r2SCAN+rVV10 predicts that NH4La(C2O4)2 (P2_1/c) has an enthalpy of formation of -1.5 eV/atom.
r2SCAN+rVV10 gives KLiHgSe2 (C2/m) an enthalpy of formation of -1.0 eV/atom.
r²SCAN gives SrBi2Mo4O16 (C2/c) an enthalpy of formation of -2.1 eV/atom.
r2SCAN+rVV10 gives NaBiSeS (R3m) an enthalpy of formation of -0.9 eV/atom.
r2SCAN+U gives Bi2MnPdO6 (R3) an enthalpy of formation of -1.3 eV/atom.
r2SCAN+rVV10 gives Rb3Ac3UTe8 (R-3m) an enthalpy of formation of -1.6 eV/atom.
r²SCAN gives Rb4P2Se6·4H2O (Pnnm) an enthalpy of formation of -1.0 eV/atom.
r²SCAN gives W2Ir9Pd (P4/mmm) an enthalpy of formation of -0.2 eV/atom.
r²SCAN predicts that WFe4Al5 (P4/mmm) has an enthalpy of formation of -0.2 eV/atom.
r2SCAN+rVV10 predicts that SrMgSnBr6 (P4_2nm) has an enthalpy of formation of -1.6 eV/atom.
r2SCAN+rVV10 predicts that La3AsN (C2/m) has an enthalpy of formation of -1.3 eV/atom.
r²SCAN predicts that Zr2Pd2Bi (P4/mbm) has an enthalpy of formation of -0.6 eV/atom.
r2SCAN+U predicts that K2Cu3FeF12 (P1) has an enthalpy of formation of -2.3 eV/atom.
r2SCAN+rVV10 gives Cs2(N3)Br (P4/mbm) an enthalpy of formation of -0.9 eV/atom.
r²SCAN predicts that Y3AgIn2 (P4/mmm) has an enthalpy of formation of -0.5 eV/atom.
r²SCAN gives YSc2Pd4Al (R-3m) an enthalpy of formation of -0.9 eV/atom.